First-principles data

Compound; Space group; Case; Theory; Remark; Volume per atom [Å^3/atom]
C3HClTe3; P21/c; -; HSE06+D3(BJ); -; 21.5
CuNCO; Cm; +2.4% [010] uniaxial strain; r2SCAN+rVV10; -; 12.6
Ti2PtSiGe; Cmmm; -; PET-OMat-S (machine-learned potential); -; 15.4
infinite-layer SrCuO2; P4/mmm; at 2 GPa; r2SCAN; -; 12.9
BeZn3S4; P-43m; -; HSE06; -; 18.4
CuBS2; P21; -; PBEsol; -; 15.2
CoCuSn2; P-3m1; -; PBEsol; -; 17.3
Zn2Co2CuO5; Amm2; -; r2SCAN; -; 10.2
MnFeGe; P63/mmc; at p = 3 GPa; r2SCAN; doubtful; 13.0
CoPtNi2Si4; I4mm; under biaxial strain of -1.2% in the (001) plane; r2SCAN+rVV10+SOC; -; 11.7
SnPTe3; Pm; Pm ordering, 67% unlike pairs; PET-OMAD-S (machine-learned potential); -; 29.1
Ga2TeS; P4/mmm; -; LDA; -; 20.6